Simulation summary

Within rev-vdW-DF2, the band of the rock of CH3 bonded to N (mixed with the antisymmetric N-C stretch of CH3 bonded to N; the 2nd highest in wavenumber of 3 such; 8 modes per cell) at the reacting site after the step O-H* + Mo(NMe2)4 → O-Mo(NMe2)3* + HNMe2 on α-cristobalite SiO2(101) with 4.9 single silanols per nm² (1.6 nm² cell) (remark: such values missed their lab check in r2SCAN+rVV10; the product may have lower forms) is found to have an intensity-weighted centroid of the harmonic frequencies of 1031 cm^-1.

The band of the rock of NH2 bonded to Si (mixed with the antisymmetric Si-N stretch of NH bonded to two Si; 2 modes per cell) at the reacting site before the step N-H* + SiH3(NiPr2) → N-SiH3* + HNiPr2 on β-Si3N4(0001) with 6.0 NH2 and 6.0 NH per nm² (1.5 nm² cell) was studied in GGA-PBEsol (remark: such values missed their lab check in r2SCAN+rVV10; less sure, as it couples to atoms that were held), where its intensity-weighted centroid of the harmonic frequencies equals 878 cm^-1.

Within r²SCAN+rVV10, the band of the antisymmetric C-H stretch of CH3 bonded to three Ru (6 modes per cell) at the reacting site after the step AlMe2* → AlMe* + Me* (earlier: AlMe3 monomer dissociates at its bond to Me) on clean Ru(0001) surface (1.0 nm² cell) (remark: such values missed their lab check in r2SCAN+rVV10; one Me had left the Al atom beforehand, which the equation doesn't show; the product may have lower forms) is found to have an intensity-weighted centroid of the harmonic frequencies of 2841 cm^-1, an anharmonicity-corrected wavenumber (Morse model) of 2695 cm^-1 and a harmonic vibrational frequency upon H-to-D isotopic substitution of 2097 cm^-1.

Within PBEsol at r²SCAN's lattice, a strontium–nitrogen defect pair ($\mathrm{Sr_{Hf}}$–$\mathrm{N_{O}}$) in orthorhombic hafnia (No. 29) (charge +2, at a 3-fold site of O, C1 symmetry, local vibrational mode: the highest of 2) (remark: its lab check passed, but had no case like this) is found to have a harmonic frequency ω of 1108 cm^-1.

A sulfur–phosphorus defect pair ($\mathrm{S_{N}}$–$\mathrm{P_{N}}$) in wurtzite gallium nitride (charge +1, C1 symmetry, local vibrational mode: the highest of 3, in a phonon gap) was studied in PBEsol at r²SCAN's lattice (remark: its lab check passed, but had no case like this), where its harmonic frequency ω equals 484 cm^-1.

The band of the Si-H stretch of SiH2 bonded to Cl and Ge (2 modes per cell) at the reacting site after the step SiH3Cl(g) → SiH2Cl* + H* (at the two atoms of one dimer (bare Si and bare Ge)) on clean (2 × 1) Si(001) surface (2.4 nm² cell) was studied in GGA-PBEsol (remark: the product may have lower forms), where its intensity-weighted centroid of the harmonic frequencies equals 2161 cm^-1.